First-principles data

DFT-LDA predicts that neutral interstitial carbon in SrMgCu₂ (P6₃/mmc) (supercell of 32 atoms) has a density of electronic states g(E) within roughly 0.4 eV on either side of the Fermi level of 0.472 states/eV per atom.
r²SCAN predicts that niobium-site hafnium (site 2 of 7) in Ti₃Nb₁₃ (Amm2) (3.85% Hf-doped) has a density of electronic states g(E) within roughly 0.4 eV on either side of the Fermi level of 1.400 states/eV per atom.
HSE gives a neutral Ti vacancy (5-fold site) in Zr5Ti5Ge6 (Amm2) (32-atom cell) a density of electronic states g(E) within roughly 0.4 eV on either side of the Fermi level of 0.404 states/eV per atom.
HSE gives aluminum-site cadmium in Nb₄AlC₂ (Cmcm) (site fraction 1/4) a density of electronic states g(E) within roughly 0.4 eV on either side of the Fermi level of 0.338 states/eV per atom.
DFT-LDA predicts that a neutral Ru interstitial in Ru3Pd2Ni3Ge8 (Pm) (32-atom cell) has a density of electronic states g(E) within roughly 0.4 eV on either side of the Fermi level of 0.399 states/eV per atom.
BEEF-vdW predicts that indium-site zinc in Pd₈In₂Bi (Cmmm) (site fraction 1/6) has a density of electronic states g(E) within roughly 0.4 eV on either side of the Fermi level of 0.495 states/eV per atom.
HSE gives silver-site cadmium in AgCuAu₂Sn₂ (C2/m) (site fraction 1/6) a density of electronic states g(E) within roughly 0.4 eV on either side of the Fermi level of 0.275 states/eV per atom.
GGA-PBEsol gives Hf2AlN MAX phase (P63/mmc) a density of electronic states g(E) within roughly 0.4 eV on either side of the Fermi level of 0.337 states/eV per atom.